{"formula": "ordered In0.8Al0.2P0.2As0.8", "sg": "I-4m2", "case": "germanium replacing arsenic (Ge_As) (next to 2 Al and 2 In), 1-in-12 replacement", "xc": "GGA-PBEsol", "remark": "doubtful: it relaxed to a cell whose proportions differ from the given one's by over 8%", "substitution energy [eV]": 1.41}
{"formula": "(111) Ni6Pd2N surface", "sg": "Fm-3m", "case": "16.9 Å thick", "xc": "LDA", "calculated band gap [eV]": 0.00}
{"formula": "(010) IrSbS surface", "sg": "Pca21", "case": "12.0 Å thick", "xc": "GGA-PBEsol", "surface energy [J/m²]": 1.67}
{"formula": "SnGeSeTe", "sg": "P3m1", "case": "I substituting for Se (site 2 of 3), 1 in 9", "xc": "HSE", "calculated widest gap near the Fermi level [eV]": 0.390, "calculated gap between filled and empty levels [eV]": 0.000}
{"formula": "Sc2PdZn5", "sg": "P21/m", "case": "Hf substituting for Sc (10-fold site), 1 in 8", "xc": "SCAN+rVV10", "density of states within about 0.4 eV of the Fermi level [states/eV per atom]": 0.411}
{"formula": "(100) IrTi2Si2 surface", "sg": "P4/mbm", "case": "9.1 Å thick", "xc": "HISS", "remark": "doubtful: it includes the strain energy of another functional's geometry", "surface energy [J/m²]": 2.56}
{"formula": "Sc2Mo2Cr7Co", "sg": "Pm", "case": "far pair", "xc": "SCAN", "density of states within about 0.4 eV of the Fermi level [states/eV per atom]": 0.983}
{"formula": "ordered GaSe0.25S0.75", "sg": "C2/m", "xc": "r2SCAN+D3(BJ)", "hole mass (harmonic mean over directions) [m_e]": 0.428}
{"formula": "Mn7Zr6", "sg": "R-3m", "xc": "MACE-MPA-0 (machine-learned potential)", "volume [Å³ per atom]": 16.4}
{"formula": "(100) MnInF3 surface", "sg": "Ama2", "case": "6.1 Å thick", "xc": "HSEsol", "remark": "not the ground state", "electron affinity [eV]": 2.34}
{"formula": "Ni3La2P4", "sg": "P-4m2", "xc": "HSE", "density of states within about 0.4 eV of the Fermi level [states/eV per atom]": 0.277}
{"formula": "CuLi6B4O10", "sg": "P1", "case": "neutral oxygen vacancy (V_O) (site 9 of 10), supercell of 42 atoms", "xc": "DSH", "calculated gap between filled and empty levels [eV]": 2.532, "net spin moment of the cell [μB]": 0.000, "largest spin moment on one atom [μB]": 0.699}
{"formula": "Mg3Cd3S4Te2", "sg": "Cm", "case": "Zn substituting for Mg (site 1 of 3), 1 in 9", "xc": "HISS+SOC", "calculated widest gap near the Fermi level [eV]": 1.825, "calculated gap between filled and empty levels [eV]": 1.825}
{"formula": "(010) Zr5C4N surface", "sg": "Immm", "case": "9.3 Å thick", "xc": "GGA-PBEsol", "work function [eV]": 3.59}
{"formula": "(11-20) ordered Hf0.5Zr0.5N surface", "sg": "P-6m2", "case": "7.9 Å thick", "xc": "GGA-PBEsol", "surface energy [J/m²]": 2.83}
{"formula": "ZrRb2Cl4Br2", "sg": "I4/m", "xc": "PET-MAD-S 1.6+D3(BJ) (machine-learned potential)", "bulk modulus [GPa]": 15}
{"formula": "ordered Hf0.5Ti1.5CN", "sg": "P4/mmm", "case": "neutral antisite carbon on the nitrogen sublattice (C_N) (next to 6 Ti), supercell of 32 atoms", "xc": "r²SCAN", "mean outward shift of the defect site's first shell of neighbours [Å]": -0.018, "largest shift of a host atom [Å]": 0.037}
{"formula": "(11-20) OsBaF6 surface", "sg": "R-3", "case": "3.7 Å thick", "xc": "HISS", "calculated band gap [eV]": 3.57}
{"formula": "Ga5Ba5Si", "sg": "P-6m2", "case": "antimony replacing silicon (Sb_Si), 1-in-4 replacement", "xc": "GGA-PBEsol", "remark": "doubtful", "substitution energy [eV]": -1.98}
{"formula": "InCoIrHf", "sg": "Imm2", "xc": "HSE", "net magnetic moment [μB per atom]": 0.25}
{"formula": "Ca2Au2PSb", "sg": "P3m1", "case": "(11-20) surface, 6.7 Å film", "xc": "HSE", "calculated band gap [eV]": 1.63}
{"formula": "GaMn2Cr", "sg": "P4/mmm", "xc": "GGA-PBEsol", "remark": "doubtful", "bulk modulus [GPa]": 228}
{"formula": "ordered PbSe0.25Te0.75", "sg": "Pm", "case": "neutral selenium vacancy (V_Se), supercell of 32 atoms", "xc": "GGA-PBEsol", "calculated gap between filled and empty levels [eV]": 0.031}
{"formula": "AlIn2N2P", "sg": "Imm2", "xc": "PET-OMAD-S (machine-learned potential)", "lowest optical phonon at the zone centre (negative if imaginary) [cm⁻¹]": -320.3}